Simulation summary

Formula  Space group  Functional  Result
PdCoPt₂  P4/mmm  AM05+SOC  magnetic moment 0.71 μB/atom
Cu₃NbTe₄  I4̄2m  PET-OMAD-S (machine-learned potential)  bulk modulus 61 GPa